According to HSE06 hybrid DFT, Li_Sr in Ga4 O9 Sr3 in P-1 (lattice site 2i, frac. coords [0.06, 0.05, 0.19]) has a (+1/0) level relative to the valence band maximum of 0.83 eV, a (+1/0) level's depth below the conduction band minimum of 3.85 eV, a (0/-1) level relative to the valence band maximum of 1.18 eV and a (0/-1) level's depth below the conduction band minimum of 3.51 eV.

According to r2SCAN with HSE06 band edges, F_O in Mo3 O12 Y2 in Pba2 (direct coordinates 0.18 0.37 0.64, Wyckoff symbol 4c) has a (+1/0) level relative to the valence band maximum of 4.16 eV and a (+1/0) level's depth below the conduction band minimum of 0.87 eV.

According to r2SCAN+rVV10, a (001)-oriented CuAu-I ordered In0.5Ga0.5As surface in P-4m2 (top layer a half layer of In, then As) has an outward shift δz of outer In atoms with respect to mid-slab of -1.14 Å.

According to HSE06 hybrid DFT, a S_C-B_Si pair in 4H-SiC has a binding energy Eb (B_Si^{-1} + S_C^{+2} → (B_Si–S_C)^{+1}, positive means attraction) of 2.20 eV and a binding energy Eb (B_Si^{-1} + S_C^{+1} → (B_Si–S_C)^{0}, positive means attraction) of 1.72 eV.

According to HSE06 hybrid DFT, the (110) surface of Ba2ZnMoO6 in Fm-3m (ending in 2 O over Ba2ZnMoO2, from the bulk band edges) has a VBM depth below vacuum of 6.97 eV.

According to r2SCAN with HSE06 band edges, interstitial O in AgPO3 in P21/c (remark: further charges may be stable) has a zero-phonon line for electron capture in charge state -1 of 1.44 eV, a Franck–Condon shift for electron capture at charge -1 of 1.14 eV, an average phonon energy ⟨ħω⟩ for electron trapping at a defect of charge -1 of 64 meV and a classical electron capture barrier ΔEb (initial charge -1) of 0.02 eV.

At the r2SCAN meta-GGA level, a (011)-oriented Ag2 O7 W2 surface in P-1 (top layer Ag, then O, from the bulk band edges) shows an electron affinity (EA) of 4.04 eV.

At the r2SCAN+rVV10 with HSE06 band edges level, O_As in As1 In1 Te1 Zn1 in R3m shows a (+1/0) level relative to the valence band maximum of 0.87 eV, a (+1/0) level's depth below the conduction band minimum of 0.14 eV, a (0/-1) level relative to the valence band maximum of 0.96 eV and a (0/-1) level's depth below the conduction band minimum of 0.05 eV.

According to r2SCAN meta-GGA, a (021)-oriented Pt2 Si2 Y3 surface in Cmcm (top layer Pt, then Y) has a work function Φ of 3.04 eV.

According to r2SCAN with HSE06 band edges, N_O in Ba2 Bi1 La1 O6 in C2/m (Wyckoff site 8j, x = 0.04, y = 0.26, z = 0.31, optimal growth conditions for forming the defect) (remark: further charges may be stable) has a defect formation energy with EF halfway between the VBM and CBM of 4.32 eV.

At the r2SCAN meta-GGA level, a (10-1)-oriented S5 Sc6 surface in C2/m (top layer S5 Sc6, then S5 Sc6) shows an outward shift δz of outer S atoms with respect to mid-slab of 0.19 Å.

According to r2SCAN with HSE06 band edges, V_Al in Al2 S4 Sr1 in Fddd (32h position, fractional coordinates 0.08, 0.3, 0.25, optimal growth conditions for forming this defect) (remark: further charges may be stable) has a ΔEf(q = +3) with the Fermi energy at the VBM of -0.35 eV, a ΔEf(q = +2) with the Fermi energy at the VBM of -0.03 eV, a ΔEf(q = +1) with the Fermi energy at the VBM of 0.80 eV, a ΔEf(q = -1) with the Fermi energy at the VBM of 4.59 eV, a ΔEf(q = -2) with the Fermi energy at the VBM of 6.74 eV and a ΔEf(q = -3) with the Fermi energy at the VBM of 9.71 eV.